Calculated properties

[LAK on r2SCAN geometries] amorphous In-Ga oxide (In:Ga = 1:1), In atom (bonded to 5 O; 2.71 Å from the defect) at interstitial H (charge -1; as a hydroxyl; nearest metals Ga at 2.3 Å, In at 2.5 Å, In at 2.7 Å, In at 2.7 Å and In at 2.9 Å) (remark: such values missed their lab check, which had only other elements; a learned potential made the glass; metals trap two of the electrons, and in HSE06 such forms are almost never as stable as charge +1): ¹¹⁵In C_Q = -191 MHz
[DFT (r2SCAN)] InAl₇N₈ (Cm), Mo-for-In substitution, atomically ordered alloy (remark: the spin is unsure): Mo local moment for q = +1 (PAW sphere) = 1.60 μ_B, Mo local moment for q = 0 (PAW sphere) = 2.05 μ_B, Mo local moment for q = -1 (PAW sphere) = 2.58 μ_B
[LDA on r2SCAN+rVV10 geometries] unsupported (011) nanosheet comprising 8 cationic layers of orthorhombic Pca21-HfO₂, 1×2 slab, polar c axis, 3 added F⁻ at the positive face and as many F on O sites at the negative face per 74 Å² cell (remark: not checked against measurements; it may have no barrier to the lower form; only metastable): ΔE_vac (P+ surface minus P− surface) = 0.53 eV
[DFT (r2SCAN)] amorphous InGaZnO₄ (a-InGaZnO₄), Ga atom (bonded to 4 O; 3.58 Å from the defect) at an O vacancy holding one H (charge +1; as H on metal; the missing O was bonded to 3 In and 1 Ga; nearest metals In at 2.2 Å, Ga at 2.3 Å, In at 2.3 Å, In at 2.7 Å and Ga at 3.6 Å) (remark: such values missed their lab check; a learned potential made the glass): ⁷¹Ga quadrupole coupling C_Q (eQV_zz/h) = -12.5 MHz, electric field gradient asymmetry parameter = 0.58
[ωB97M-V//ωB97X-D3(BJ)] gas-phase dissociation SbEtCl2 → SbEtCl + Cl (remark: not checked against measurements): BDE at 0 K = 3.47 eV
[r2SCAN+rVV10//rev-vdW-DF2] reaction Rh(CH2CHCCH2)(Cp)* → Rh(Cp)* + CH2CHCCH2* on Rh(211) (remark: this method puts whole depositions too far uphill; the slab's lower magnetic state isn't used): reaction energy with each species adsorbed separately = -0.21 eV
[r2SCAN+rVV10] wurtzite Al0.67Sc0.33N with La on 2.08% of the cation sites, stress-free, one quasi-random Al31Sc16LaN48 cell, uniform polarization reversal through the layered hexagonal structure (remark: this method missed its lab check; real films switch at far lower fields): intrinsic Ec from the steepest slope of the path (forward) = 14.5 MV/cm, intrinsic Ec from the steepest slope of the path (backward) = 14.5 MV/cm
[hybrid DFT (HSE06)] an O vacancy near the interface of HfO2/SiO2 on Si(001), 0.5 Å into the amorphous SiO2 from interface 2, the first interface of SiO2 with HfO2, at a site bonded to 2 Hf + 1 Si (remark: one site in one model; the defect moves or rebonds away from this site; this method missed its lab check): energy of the +2/0 charge transition level above the valence-band maximum of silicon = 0.91 eV, thermodynamic transition level (+2/0), energy below the conduction band minimum of Si = 0.21 eV, (+2/0) charge transition level above the VBM of amorphous SiO₂ = 4.45 eV, (+2/0) charge transition level below the CBM of amorphous SiO₂ = 3.02 eV, (+2/0) charge transition level above the VBM of amorphous HfO₂ = 4.11 eV, (+2/0) charge transition level below the CBM of amorphous HfO₂ = 1.44 eV
[scalar-relativistic LDA] an isolated pair of neutral Na and Se atoms, lowest electronic state found, relative to the separate atoms (remark: not checked against measurements): interatomic potential energy U(r) at r = 1.1 Å = 37.92 eV, interatomic potential energy U(r) at r = 1.2 Å = 25.26 eV, interatomic potential energy U(r) at r = 1.3 Å = 17.05 eV, interatomic potential energy U(r) at r = 1.4 Å = 11.42 eV, interatomic potential energy U(r) at r = 1.5 Å = 7.389 eV, interatomic potential energy U(r) at r = 1.6 Å = 4.444 eV
[a collision-limit estimate on ωB97M-V//PBE0-D3(BJ)] gas-phase reaction InCl2Br → InCl2 + Br (remark: not checked against measurements): log10(k∞,max/s⁻¹) at 200 °C = -16.9, log10(k∞,max/s⁻¹) at 300 °C = -11.0, log10(k∞,max/s⁻¹) at 400 °C = -6.9
[RPBE//rev-vdW-DF2] reaction Ru(chd)(CO)3* → Ru(CO)3* + chd* on Ru(0001) precovered with 7.5 O per nm², 1.59 nm² cell, chd: 1,3-cyclohexadiene (remark: only an estimate, as no saddle converged; the clean surface's value is doubtful): ΔΔE_TS (covered − clean, each vs. gas phase) = 0.74 eV
[DD-PBE0 on HSE06 geometries] 4H-SiC (P6₃mc), Ge-for-Si substitution paired with a vacant C site, 4H polytype, charge -1, spin 1/2, on the hexagonal site of C and the hexagonal site of Si, about C1 symmetry, nucleus: Ge with 3 C at 1.99 to 2.02 Å, part of the defect, 2.97 Å from the atom with the most spin (remark: the isotropic part lacks core polarization): isotropic ⁷³Ge hyperfine constant = -62.3 MHz, ⁷³Ge axial hyperfine parameter b (defined by A∥ = a + 2b) = -3.91 MHz
[transition-state theory on rev-vdW-DF2//r2SCAN+rVV10] amorphous Al2O3 with 7.2 OH per nm², methanethiol adsorbed, 1.11 nm² cell (remark: not checked against measurements; one patch of a glass that a learned potential made; the slab has a lower form): Arrhenius Ea for molecular desorption at 250 °C = 0.61 eV, 150 °C rate constant for desorption as the intact molecule, as log10(k/s⁻¹) = 9.3, 250 °C rate constant for desorption as the intact molecule, as log10(k/s⁻¹) = 10.8, 350 °C rate constant for desorption as the intact molecule, as log10(k/s⁻¹) = 11.7, 450 °C rate constant for desorption as the intact molecule, as log10(k/s⁻¹) = 12.3
[harmonic transition-state theory on r2SCAN+rVV10//rev-vdW-DF2] Langmuir–Hinshelwood step Zn(C₂H₅)₂F* + MoF₄* → Mo(C₂H₅)F₄* + Zn(C₂H₅)F* on Mo(110) (remark: the same calculation in rev-vdW-DF2 missed its lab check on barriers; a bond is so stretched that an adsorbate may be little more than its pieces; the barrier may be far too high, as the path may not begin at the reactant's lowest pose; only an estimate, as no saddle converged): log10 of the forward rate constant in s⁻¹ at 200 °C, per site at unit coverages = -0.1, log10 of the forward rate constant in s⁻¹ at 300 °C, per site at unit coverages = 2.0, log10 of the forward rate constant in s⁻¹ at 400 °C, per site at unit coverages = 3.5
[RPBE on rescaled r2SCAN geometries] CoSi (P2₁3), free-standing 1.1 nm thick (100) film, 20 atomic layers, both surfaces ending in Co/Si, truncated 0.87 Å above the next Co/Si layer, ordered top-side O adsorbate layer, 5.2 × 10¹⁴ atoms/cm² (remark: this method missed its lab check on elements' work functions): electron work function W, mean of the top and bottom sides = 4.76 eV
[G₀W₀@r2SCAN + r2SCAN relaxation energies] Si2CN4 (Aea2), Al on C's site (remark: the host's gap may be too narrow; not converged with the cell's size; not checked against measurements): acceptor ionization energy (0/-1) = 2.71 eV